When gaseous SiH2FI (name: fluoroiodosilane) is calculated with CCSD(T)//ωB97X-D3(BJ), the vertical IP is 10.10 eV and the IE_ad is 9.74 eV.
When gaseous WH2F3 (name: trifluorodihydridotungsten) is calculated with PBE0-D3(BJ)//ωB97X-D3(BJ) (remark: not checked against measurements), the vertical IP is 8.97 eV, the IE_ad is 8.58 eV and the EA_v is 0.85 eV.